{"compound": "orthorhombic CsTiF5", "space_group": "#71", "method": "r2SCAN meta-GGA", "electron density of states mass [m_e]": 11, "effective density of conduction states at 300 K [per cm³]": 9.4e+20, "distance to the next conduction band [eV]": 0.12, "hole density of states mass [m_e]": 39, "effective density of valence states at 300 K [per cm³]": 6e+21, "distance to the next valence band [eV]": 0.28}